formula & space group & system & method & remark & result \\
\hline
ScTi2Al5 & I4/mmm, tetragonal & interstitial nickel (Ni_i) & r2SCAN meta-GGA & - & E_bind (single Ni interstitial) 0.29 eV; ΔV on adding one Ni atom 12.5 Å^3; change in total magnetic moment of the cell on adding one Ni atom 2.95 μB \\
MgCd2Se2S & Cmc21, orthorhombic & interstitial nickel (Ni_i) & r2SCAN+rVV10 & - & E_bind (single Ni interstitial) -1.93 eV; ΔV on adding one Ni atom 9.7 Å^3; change in total magnetic moment of the cell on adding one Ni atom 0.00 μB \\
V4GaC3 & P63/mmc, hexagonal & interstitial nickel (Ni_i) & DFT-LDA & - & E_bind (single Ni interstitial) -1.36 eV; ΔV on adding one Ni atom 9.1 Å^3; change in total magnetic moment of the cell on adding one Ni atom 0.00 μB \\
InGaO2 & R-3m, rhombohedral & interstitial nickel (Ni_i) & r2SCAN meta-GGA & may include the filling of a band & E_bind (single Ni interstitial) -2.03 eV \\